Computed values

Q: What does CHGNet 0.3.0 (machine-learned potential) give for the (001) surface of CoNiAs2 (Pnnm) (5.4 Å film)?
A: The surface energy σ is 0.9 J m-2.

Q: What does LDA give for the (110) Sc3In2N5 surface (I4/mmm, No. 139) (6.8 Å film) (remark: doubtful: it includes the strain energy of another functional's geometry)?
A: The surface energy σ is 1.3 J m-2.

Task: estimate the PBE result for the (101) Bi2O2Te surface (I4/mmm, No. 139) (11.3 Å film) (remark: doubtful: it includes the strain energy of another functional's geometry).
Answer: surface energy σ 0.4 J m-2

Task: estimate the SevenNet-0 (machine-learned potential) result for the (110) CoAuSb4 surface (P2/m, No. 10) (12.7 Å film).
Answer: surface energy σ 0.4 J m-2